Calculated properties

Crystal; System; Method; Remark; log10(reaction probability per collision from the gas) at 300 °C, site blocking by the layer ignored
the reaction HCOOH* → CHOH* + O* on Mo(110) precovered with 4.5 N(CH3)2 per nm²; 1.12 nm² cell; harmonic transition-state theory on optB88-vdW//rev-vdW-DF2; "the same calculation in rev-vdW-DF2 missed its lab check on clean surfaces' barriers; the layer rearranges into a higher form than its reference, and a lower one may exist; any barrier to entering the layer is left out"; 0.0